sinoite (disilicon dinitride oxide) (-2% uniaxial strain along [100]) was studied in PBE (remark: doubtful), where its harmonic mean of the directional hole effective masses equals 2.829 m_e.
Within PBE+D3, Na2LiGa3S3Se3 (space group P31c, trigonal) is found to have a harmonic mean of the directional hole effective masses of 0.462 m_e.